Calculated properties

Calculations on GaFeO3 [R32] (-1.2% biaxial strain in the (11-20) plane) with CHGNet 0.3.0 (machine-learned potential) (remark: not the ground state) yield a strain energy Es of 1.931 meV atom⁻¹ and an average in-plane normal stress (+ tensile, − compressive) of -2.490 GPa. Calculations on Ga3P2Sb [I-4m2] (-4.5% biaxial strain in the (110) plane, other dimensions held) with DFT (PBEsol) yield a strain energy Es of 52.55 meV atom⁻¹ and an average in-plane normal stress (+ tensile, − compressive) of -8.998 GPa. With MEAM (force field), we obtain for Fe2Co3Ni3 [Pmmm] (+1.2% uniaxial strain along [100]) a strain energy Es of 0.928 meV atom⁻¹ and a σ (uniaxial, tension positive) of 2.218 GPa. Calculations on t-HfO2 (+3% biaxial strain in the (001) plane, other dimensions held) with DFT (PBEsol) yield a strain energy Es of 35.69 meV atom⁻¹ and an average in-plane normal stress (+ tensile, − compressive) of 17.03 GPa.